Computed values

compound & symmetry & case & functional & substitution energy E$_{sub}$ [eV] \\
\hline
B$_4$CdSn & Pmmm, no. 47 & Li$_{\mathrm{Cd}}$ center, 1 of 4 replaced & r2SCAN meta-GGA & -1.9 \\
SnGe2SSe2 & P3m1 & Bi substituting for S, 1 in 4 & DFT (PBEsol) & 1.7 \\
δ-tungsten carbide & - & F$_{\mathrm{C}}$ center, doped at 1 in 18, biaxially strained by -1.5% in the (0001) plane & DFT (PBEsol) & 1.4 \\
Al$_3$GaO$_6$ & Cm, no. 8 & Pb$_{\mathrm{Al}}$ center (site 1 of 3), 1 of 9 replaced & DFT (PBEsol) & 6.9 \\